Simulation summary

According to r2SCAN, hexagonal RhLi2 (P6/mmm, hexagonal) has a mean Bader charge (Li) of 0.84 e and a mean Bader charge (Rh) of -1.68 e. According to r2SCAN, ZnAlF5·2H2O (Imma) has a field gradient Vzz (Zn) of -4.36 ×10²¹ V/m², a field gradient's asymmetry (Zn) of 0.10, a quadrupole coupling size (Zn) of 12.8 MHz, a highest NQR line (Zn) of 3.85 MHz, a field gradient Vzz (Al) of 1.42 ×10²¹ V/m² and a field gradient's asymmetry (Al) of 0.08. At the r2SCAN level, trigonal Ga2Pd2CaBa (P-3m1, trigonal) shows a unscreened plasma energy of free electrons of 4.54 eV, a least unscreened plasma energy over polarisations of 1.58 eV, a lowest plasmon of 6.53 eV, a plasmonic quality −ε1/ε2 at 633 nm of 1.1, a sunlight absorbed by an opaque piece of 34 % and a daylight through a 10 nm film of 46 %. At the r2SCAN level, cubic RhMnMoSi (F-43m, cubic) shows a colour CIELAB (L*) of 80, a colour CIELAB (a*) of -1, a colour CIELAB (b*) of 4 and a colour CIELAB (C*) of 4. At the HSE06 level, triclinic CuAgSr2F8 (P-1, triclinic) shows a calculated band gap of 3.1 eV. At the r2SCAN level, Li2PdSb (F-43m) shows a permittivity at 633 nm (ε1) of -2.1 and a permittivity at 633 nm (ε2) of 1.0. At the r2SCAN level, rhombohedral Co3La2Si (R-3m, rhombohedral) shows an electrons per atom (filled shells, La 5d) of 2.5, a band centre from the Fermi level (filled shells, La 5d) of -2.66 eV, an electrons per atom (filled shells, La 4f) of 0.3, a band centre from the Fermi level (filled shells, La 4f) of -1.60 eV, an electrons per atom (filled shells, Co 3d) of 7.9 and a band centre from the Fermi level (filled shells, Co 3d) of -1.66 eV. According to r2SCAN+rVV10, monoclinic HfS2Cl2 (C2/m, monoclinic) has a hole mass (at 2° from [101]) of 0.85 m_e and a hole mass (along [10−1]) of 6.7 m_e. According to r2SCAN+rVV10, tetragonal SnSrP (P4/nmm, tetragonal) has a nearest neighbours (Sn–P) of 2.46 Å and a nearest neighbours (Sr–P) of 3.05 Å. At the r2SCAN+rVV10 shifted to the HSE06 gap level, rhombohedral TmEr3Na4Se8 (R-3m, rhombohedral) shows a refractive index at long wavelengths of 2.36, an electronic permittivity of 5.58, a refractive index at 589 nm of 2.51, a birefringence at long wavelengths of 0.130, a birefringence at 589 nm of 0.176 and an onset of direct absorption at 1 per μm of 3.67 eV. At the r2SCAN level, orthorhombic RhY3Si2 (Pnma, orthorhombic) shows a calculated band gap of 0.0 eV. According to r2SCAN, Sr2Ag3Sn (Cm) has a width of hyperbolic range of 0.00 eV and a mean interband ε2 from 800 to 2500 nm of 32. According to r2SCAN, orthorhombic Zn3AuBa4 (Pmm2, orthorhombic) has a bulk modulus of 24 GPa. At the r2SCAN level, orthorhombic GaIrV2 (Immm, orthorhombic) shows an interband ε2 (0.5 eV) of 57, an interband ε2 (0.75 eV) of 42, an interband ε2 (1 eV) of 34, an interband ε2 (1.25 eV) of 32, an interband ε2 (1.5 eV) of 30 and an interband ε2 (2 eV) of 27. According to r2SCAN, trigonal InZrHfC (P-3m1, trigonal) has an interband ε2 (0.5 eV) of 20, an interband ε2 (0.75 eV) of 21, an interband ε2 (1 eV) of 25, an interband ε2 (1.25 eV) of 19, an interband ε2 (1.5 eV) of 18 and an interband ε2 (2 eV) of 17. At the r2SCAN level, tetragonal Al5CoLa (P4/mmm, tetragonal) shows a shear modulus of 68.3 GPa, a Young's modulus of 163 GPa, a Poisson ratio of 0.19, a density of 4.28 g/cm³, a hydrostatic bulk modulus of 88.4 GPa and a universal anisotropy index of 0.05. At the r2SCAN level, tetragonal Al2RhNiCo2Mn2 (P-4m2, tetragonal) shows a mean interband ε2 from 800 to 2500 nm of 21. According to r2SCAN+rVV10, orthorhombic Ac2LiCsS4 (Cmcm, orthorhombic) has a mean Bader basin volume (Cs) of 38.4 Å³, a mean Bader basin volume (Li) of 3.6 Å³, a mean Bader basin volume (Ac) of 25.3 Å³ and a mean Bader basin volume (S) of 36.9 Å³. At the r2SCAN level, tetragonal Al4Au3ZrLa2 (P-4m2, tetragonal) shows a states at Fermi level with spin-orbit coupling of 0.51 per eV per atom. At the r2SCAN level, tetragonal Pt3IrLa2Ge4 (P-4m2, tetragonal) shows a states at the Fermi level per eV per atom of its element (La 5d) of 0.73, a states at the Fermi level per eV per atom of its element (La 4f) of 0.10, a states at the Fermi level per eV per atom of its element (Ir 5d) of 1.03, a states at the Fermi level per eV per atom of its element (Pt 5d) of 0.36, a states at the Fermi level per eV per atom of its element (Ge 4s) of 0.061 and a states at the Fermi level per eV per atom of its element (Ge 4p) of 0.36. According to r2SCAN, monoclinic CuNiHf4As2 (Pm, monoclinic) has a states at the Fermi level per eV per atom of its element (Hf 5d) of 0.82, a states at the Fermi level per eV per atom of its element (Ni 3d) of 0.57, a states at the Fermi level per eV per atom of its element (Cu 3d) of 0.17, a states at the Fermi level per eV per atom of its element (As 4s) of 0.009 and a states at the Fermi level per eV per atom of its element (As 4p) of 0.070. At the r2SCAN level, triclinic IrAgSr2O6 (P-1, triclinic) shows a largest spin moment within a sphere of 1.00 μB. At the r2SCAN level, tetragonal CuRu2Sc3 (P4/mmm, tetragonal) shows a permittivity at 633 nm (ε1) of 2.9 and a permittivity at 633 nm (ε2) of 13. According to r2SCAN, hexagonal Pd2Mg4GeSi (P-6m2, hexagonal) has a unscreened plasma energy of free electrons of 4.75 eV, a least unscreened plasma energy over polarisations of 2.69 eV, a lowest plasmon of 14.71 eV, a sunlight absorbed by an opaque piece of 45 %, a daylight through a 10 nm film of 22 % and a width of hyperbolic range of 0.15 eV. At the r2SCAN level, monoclinic Y6AsP3S2 (C2/m, monoclinic) shows a formation energy of -2.1 eV per atom. At the r2SCAN level, orthorhombic Y2LiNaF8 (Cmcm, orthorhombic) shows a hole mass (along a) of 4.3 m_e, a hole mass (along b) of 7.1 m_e and a hole mass (along c) of 12 m_e. At the r2SCAN+rVV10 level, monoclinic CuC4N2H4Cl2 (C2/m, monoclinic) shows an elastic constant (C44) of 12.4 GPa, an elastic constant (C55) of 7.2 GPa, an elastic constant (C66) of 10.6 GPa, an elastic constant (C15) of -5.0 GPa, an elastic constant (C25) of 0.5 GPa and an elastic constant (C35) of -1.4 GPa. According to r2SCAN, monoclinic PdSc3Si3 (C2/m, monoclinic) has an absorption of a small sphere in water (400 to 700 nm) of 15 μm²/μm³ and an absorption of a small sphere in water (700 to 1350 nm) of 7.0 μm²/μm³. At the r2SCAN level, Ca2Zn4SnGe3 (P-4m2) shows a colour CIELAB (L*) of 76, a colour CIELAB (a*) of 1, a colour CIELAB (b*) of -6 and a colour CIELAB (C*) of 6. According to r2SCAN+U, tetragonal Mn2GdRaO5 (P4/mmm, tetragonal) has a field gradient Vzz (Ra) of 24.6 ×10²¹ V/m², a field gradient's asymmetry (Ra) of 0.00, a field gradient Vzz (Gd) of -0.81 ×10²¹ V/m², a field gradient's asymmetry (Gd) of 0.00, a quadrupole coupling size (Gd) of 25.0 MHz and a highest NQR line (Gd) of 12.5 MHz. At the r2SCAN level, tetragonal Ta3Am2FrO10 (P4/mmm, tetragonal) shows a states at the Fermi level per eV per atom of its element (Am 6d) of 0.013, a states at the Fermi level per eV per atom of its element (Am 5f) of 1.63, a states at the Fermi level per eV per atom of its element (Ta 5d) of 0.029 and a states at the Fermi level per eV per atom of its element (O 2p) of 0.021. At the r2SCAN shifted to the HSE06 gap level, monoclinic Ru3LuO9 (P21/m, monoclinic) shows a refractive index at long wavelengths of 3.53, an electronic permittivity of 12.5, a refractive index at 589 nm of 4.37, a birefringence at long wavelengths of 0.647, a birefringence at 589 nm of 0.704 and an onset of direct absorption at 1 per μm of 1.52 eV.